Simulation summary

Within r²SCAN+rVV10, the reaction O-SiHCl2* + NH3 → O-SiCl2(NH2)* + H2 (co-reactant's ligand exchange; following O-H* + SiHCl3 → O-SiHCl2* + HCl; the grafted Si is bonded to one O of the surface) on α-cristobalite SiO2(101) with 4.9 single silanols per nm² (1.63 nm² cell) is found to have a ZPE correction to the activation energy relative to the adsorbed state of -0.15 eV, a ΔZPE‡ relative to the separated reactants of 0.00 eV, a zero-point energy correction to the adsorption energy before reaction of 0.15 eV and a zero-point vibrational energy (ZPVE) correction to the energy of reaction, from separated reactants to separated products of -0.16 eV.